IrRh$_{3}$ (space group No. 221), uniaxial strain ε = +3% along [001] by PET-OMat-S (machine-learned potential) => lowest optical phonon at the zone centre (negative if imaginary) 127.1 cm⁻¹
ordered Mg$_{0.4}$Hg$_{0.2}$Zn$_{0.4}$Te (space group No. 160) by HSE06 => lowest optical phonon at the zone centre (negative if imaginary) 21.39 cm⁻¹
SnAg$_{2}$Ni$_{2}$Sb (space group No. 99), at the lattice parameters of Ag$_{2}$Au$_{2}$SnSb by HSE06 => lowest optical phonon at the zone centre (negative if imaginary) -70.78 cm⁻¹
GaZnRbBr$_{6}$ (space group No. 149) by r2SCAN => lowest optical phonon at the zone centre (negative if imaginary) 46.94 cm⁻¹, mean electronic relative permittivity 3.180, long-wavelength refractive index (mean over directions) 1.783, birefringence (extraordinary less ordinary index) -0.194
Hf1 Ni1 Si3 Zr1 (space group #38), lattice fixed to that of ZrTiNiSi3 by PET-OMat-S (machine-learned potential) => lowest optical phonon at the zone centre (negative if imaginary) 136.9 cm⁻¹
Al$_{3}$ZnHf$_{2}$ (space group No. 166) by HSE06 => lowest optical phonon at the zone centre (negative if imaginary) 119.9 cm⁻¹
Ti$_{2}$WHfC$_{4}$ (space group No. 160), at the lattice parameters of TaWTi$_{2}$C$_{4}$ by PET-OMAD-S (machine-learned potential) => lowest optical phonon at the zone centre (negative if imaginary) 102.2 cm⁻¹
InZnIrBa (space group No. 160) by PET-OMAD-S (machine-learned potential) => lowest optical phonon at the zone centre (negative if imaginary) 59.61 cm⁻¹
ordered InAs$_{0.8}$Sb$_{0.2}$ (space group No. 160), at 1.5 gigapascals by GFN1-xTB (tight binding) => lowest optical phonon at the zone centre (negative if imaginary) -27.53 cm⁻¹
PdNaCsH$_{2}$ (space group No. 107) by LDA => lowest optical phonon at the zone centre (negative if imaginary) -28.40 cm⁻¹
L21 Co$_{2}$MnSi, (110)-plane biaxial strain: +4.5%, cell clamped out of plane by HSE06 => lowest optical phonon at the zone centre (negative if imaginary) 208.9 cm⁻¹
ordered AgGaS$_{0.5}$Se$_{1.5}$ (space group No. 5), under biaxial strain of +1.6% in the (001) plane by r2SCAN => lowest optical phonon at the zone centre (negative if imaginary) 30.00 cm⁻¹
LuCdAsS (space group No. 160) by r2SCAN => lowest optical phonon at the zone centre (negative if imaginary) 33.28 cm⁻¹
CH$_{2}$N$_{4}$ (space group No. 1) by HSE06+D3(BJ) => lowest optical phonon at the zone centre (negative if imaginary) 125.2 cm⁻¹
dehydroxylated pyrophyllite (Al$_{2}$Si$_{4}$O$_{11}$) (space group No. 2), uniaxial strain ε = +0.75% along [010] by HSE06+D3(BJ) => lowest optical phonon at the zone centre (negative if imaginary) 86.78 cm⁻¹
GaHfCo$_{2}$ (space group No. 123), under biaxial strain of +3% in the (001) plane by r2SCAN (remark: doubtful) => lowest optical phonon at the zone centre (negative if imaginary) 114.3 cm⁻¹
PtSn$_{2}$Mo$_{2}$S$_{10}$ (space group No. 164) by rVV10 => lowest optical phonon at the zone centre (negative if imaginary) 17.52 cm⁻¹
vacancy-ordered double perovskite cesium hexabromostannate (space group No. 225) by r2SCAN => lowest optical phonon at the zone centre (negative if imaginary) 33.10 cm⁻¹, mean electronic relative permittivity 3.194, long-wavelength refractive index (mean over directions) 1.787, birefringence (extraordinary less ordinary index) 0.000
ZnSeO4 (space group I41/a) by r2SCAN+rVV10 => lowest optical phonon at the zone centre (negative if imaginary) 65.04 cm⁻¹
Pd$_{3}$Mg$_{2}$Sb (space group No. 164) by PBEsol => lowest optical phonon at the zone centre (negative if imaginary) 73.05 cm⁻¹, resistivity from phonons at 300 K (in the basal plane) 18.63 μΩ cm, resistivity from phonons at 300 K (along c) 17.40 μΩ cm, electron-phonon coupling constant λ 0.482, electrons' mean free path at 300 K 7.324 nm
Ag$_{3}$CrS$_{4}$ (space group No. 215) by HSE06 (remark: doubtful) => lowest optical phonon at the zone centre (negative if imaginary) 24.53 cm⁻¹
WTiN (space group C2/m) by SevenNet-0 (machine-learned potential) => lowest optical phonon at the zone centre (negative if imaginary) 113.6 cm⁻¹
RhLiNa$_{2}$H$_{6}$ (space group No. 164), under biaxial strain of -1.6% in the (0001) plane by HSE06 => lowest optical phonon at the zone centre (negative if imaginary) 137.4 cm⁻¹
NiIr$_{2}$ (space group No. 164), uniaxial strain ε = -1% along [11$\bar{2}$0] by HSE06 => lowest optical phonon at the zone centre (negative if imaginary) 94.46 cm⁻¹